orthorhombic CoGdKO₃ [Cmcm]; HSE; computed energy gap 2.40 eV
hexagonal Ir₃Zr [P6₃/mmc]; r²SCAN; Zr 4d projected DOS at the Fermi level (states/eV per Zr atom) 0.65; Ir 5d projected DOS at the Fermi level (states/eV per Ir atom) 0.46
orthorhombic F₃Fe₂O [Amm2]; r²SCAN+U; pressure derivative of the band gap -5.3 meV/GPa; computed band-gap deformation potential dE_g/d ln V 0.71 eV; computed aV (lowest direct gap) 2.30 eV; logarithmic derivative of the magnetic moment with respect to volume 0.12; bulk modulus −V(∂P/∂V) 133 GPa
orthorhombic La₃SbSi [Cmmm]; r²SCAN+rVV10; single-crystal elastic constant C44 23.8 GPa; single-crystal elastic constant C55 31.1 GPa; single-crystal elastic constant C66 33.0 GPa